Simulation summary

[r2SCAN+D3(BJ)] Ba2HgO2Cl2 (C2/m): effective mass of electrons = 0.63 m₀
[DFT-LDA] Cu2Ag2In (Cm): density of states within about 0.4 eV of the Fermi energy = 0.281 states/eV per atom
[hybrid DFT (HSE06)] CrCdGaF6 (#149): mean atomic volume = 17 Å3/atom
[DFT-LDA] CaRe2O8 (calcium perrhenate) (#164) (remark: doubtful: it relaxed to a cell whose proportions differ from the given one's by over 8%): mean atomic volume = 14 Å3/atom
[DFT (PBEsol)] Ba2In2O5 (barium indium oxide) (#123): K_0 = 105 GPa
[r2SCAN+D3(BJ)] α-As2Te3 (C2/m): minimum first-shell distance around Te = 2.639 Å, longest center-to-vertex distance in the Te coordination polyhedron = 3.271 Å
[PET-OMat-S (machine-learned potential)] CaYIr4 (F-43m), +1% biaxial strain in the (001) plane: mean atomic volume = 18 Å3/atom
[DFT (PBEsol)] CrZrCN (#160) (remark: not the ground state): net spin moment = 0.5 μ_B/atom
[HSEsol] NiGaO3 (#194): net spin moment = 0.2 μ_B/atom
[DFT (r2SCAN)] Ga2Al3N3P2 (#160): lowest zone-center optical phonon frequency (negative if imaginary) = 71.25 cm^-1
[r2SCAN+D3(BJ)-ATM] MgCdHg2Te4 (#6): formation energy from the elements = -0.5 eV per atom
[PET-OMAD-S+D3(BJ) (machine-learned potential)] Al3GaP2Sb2 (#5): K_0 = 69 GPa